Simulation summary

* calcite-type vanadium borate: r2SCAN+U volumetric mass density 4.05 g cm⁻³, formation energy ΔE$_{cp}$ relative to the most competing phases -41 meV per atom
* AgF6Si (#2): r2SCAN meta-GGA volumetric mass density 4.31 g cm⁻³, formation energy ΔE$_{cp}$ relative to the most competing phases 5 meV per atom, E$_{coh}$ 4.18 eV per atom
* monoclinic PbTiO$_{4}$ (#15): r2SCAN+rVV10 volumetric mass density 7.76 g cm⁻³, formation energy ΔE$_{cp}$ relative to the most competing phases 61 meV per atom, E$_{coh}$ 5.38 eV per atom
* MoIrAl3 (P-62m): r2SCAN meta-GGA volumetric mass density 8.21 g cm⁻³, formation energy ΔE$_{cp}$ relative to the most competing phases 146 meV per atom, E$_{coh}$ 5.22 eV per atom, DOS(E$_{F}$) 0.43 per eV per atom